Computed values

[rigid-ion Morse (force field)] scandium aluminate [C2/m], +0.8% biaxial strain parallel to (001): elastic strain energy = 1.536 meV/atom, half-trace of the in-plane stress tensor (compression negative) = 2.804 GPa
[MACE-MPA-0 (machine-learned potential)] Lu2HgS4 [Fd-3m]: VRH shear modulus G = 20.56 GPa, Hill Young's modulus E_H = 55.38 GPa, elastic modulus C11 = 78.44 GPa, elastic modulus C12 = 51.02 GPa, elastic modulus C44 = 26.99 GPa, ν (Hill average) = 0.347
[DFT-LDA] NbMo3S8 [P-6m2], uniaxially strained by +1.5% along [0001]: volume per atom = 17.3 Å^3/atom
[r2SCAN meta-GGA] Cd4MnS5 [R3m]: total magnetic moment per atom = 0.50 μB per atom
[SCAN] PbGeSiO6 [P2]: reciprocal of the direction-averaged inverse hole effective mass = 2.866 m₀
[PET-OMat-S+D3(BJ) (machine-learned potential)] ordered Sn0.125Si0.875C [R3m], +0.5% biaxial strain parallel to (0001): elastic strain energy = 0.832 meV/atom, half-trace of the in-plane stress tensor (compression negative) = 2.480 GPa
[DFT (PBE)] ordered Ta0.5Nb0.5N [Pmm2] (remark: doubtful: it includes the strain energy of another functional's geometry): heat of formation = -1.16 eV/atom
[r2SCAN meta-GGA] InAlO3 [R32] (remark: doubtful): reciprocal of the direction-averaged inverse hole effective mass = 1.716 m₀
[r²SCAN+rVV10] ordered ZrSnS3.5Se0.5 [P3m1], under an applied pressure of 0.5 GPa: reciprocal of the direction-averaged inverse hole effective mass = 0.335 m₀
[revPBE] PbSnSbBi [R3m]: near-Fermi-level density of states (DOS, window half-width ≈ 0.2 eV) = 0.487 states/eV per atom, average v_F = 6.047 10⁵ m/s
[PBE+SOC] bismuth oxyselenide [I4/mmm]: calculated energy gap = 0.29 eV
[PW91] PtNi3Si8 [P4/mmm]: near-Fermi-level density of states (DOS, window half-width ≈ 0.4 eV) = 0.299 states/eV per atom
[MACE-MPA-0 (machine-learned potential)] ScIn2AlO6 [Cm], +0.5% uniaxial strain along [100]: elastic strain energy = 0.118 meV/atom, applied uniaxial stress (σ > 0 for tension) = 0.574 GPa
[DFT (PBE)] ordered Ge0.5Si0.5O2 [C222_1]: compression modulus = 20 GPa
[rev-vdW-DF2] BaTeSe [Fmmm] (remark: doubtful: it includes the strain energy of another functional's geometry): heat of formation = -1.29 eV/atom
[DFT (PBE)] diamond (carbon), under an applied pressure of 6 GPa: reciprocal of the direction-averaged inverse hole effective mass = 0.344 m₀; vs observed: C (diamond, Fd-3m) at ambient pressure: hole mass = 0.75 m_e (300 K, density-of-states)